formula  case  method  remark  coating-induced spin moment change of the ferromagnetic slab [μB per molecule]
clean Co(0001) single-crystal surface  ordered monolayer of the carboxylic acid C13H10O2 (R-COOH → RCOO* + ½ H2, R = biphenyl-4-yl), grafting density 4.76 molecules/nm², 2 per simulation cell  rev-vdW-DF2  not checked against measurements; uncertain by about 0.2 μB  -0.2